Within DFT-PBE, an atomically thin sheet of Cu1 O2 Sn1 (uniaxial ΔL/L<sub>0</sub> = +1.2% along the in-plane direction orthogonal to a shortest lattice vector) is found to have a uniaxial stress (tension positive) of 0.622 N/m. An atomically thin sheet of SnO (tin monoxide) (uniaxial ΔL/L<sub>0</sub> = +4% along the in-plane direction orthogonal to a shortest lattice vector) was studied in PET-OMat-S (machine-learned potential), where its uniaxial stress (tension positive) equals -0.443 N/m. An atomically thin sheet of Hf1 Se8 Sn2 Zr1 (ε<sub>yy</sub> = +2.4%, other strain components zero, y in-plane and ⊥ shortest lattice vector) was studied in DFT-PBEsol, where its uniaxial stress (tension positive) equals 1.230 N/m. An atomically thin sheet of S1 Se3 Sn1 Ti1 (+2% uniaxial strain along the shortest lattice vector) was studied in DFT-r2SCAN, where its uniaxial stress (tension positive) equals 1.338 N/m.